DFT results

1. triclinic ZnAs₂F₁₂ (space group P1̄): r2SCAN+D3(BJ) d_max from F to its first coordination shell 2.035 angstrom